First-principles data

amorphous InGaZnO4 of low density (5.24 g/cm³), In atom (bonded to 5 O; 3.57 Å from the defect) at an O vacancy holding one H (charge -1; as H on metal; the missing O was bonded to 1 In, 1 Ga and 1 Zn; nearest metals Zn at 1.6 Å, Ga at 2.1 Å, In at 2.7 Å, In at 3.6 Å and In at 3.7 Å); LAK on r2SCAN geometries (remark: such values missed their lab check, which had only other elements; a learned potential made the glass; metals trap two of the electrons, and in HSE06 such forms are almost never as stable as charge +1; includes a lasting rearrangement of the glass; the sign means little, as η is near 1); C_Q(¹¹⁵In): -154 MHz